Computed values

When amorphous HfO2 with 1.7 F per nm² put in place of OH, relative to a starting surface with 6.7 OH per nm² (cell area 1.20 nm²) is calculated with r²SCAN+rVV10 (remark: one patch of a glass that a learned potential made), the ΔE_vac vs. the unmodified surface (referenced to the potential deep in the slab) is 0.46 eV.
We ran RPBE//r²SCAN+rVV10 on amorphous InGaZnO4 with 0.9 oxygen atoms per nm² of its clean surface exchanged for bromine at 2 Br per O (cell area 1.16 nm²) (remark: one patch of a glass that a learned potential made) and found that its ΔE_vac vs. the unmodified surface (referenced to the potential deep in the slab) is 0.12 eV.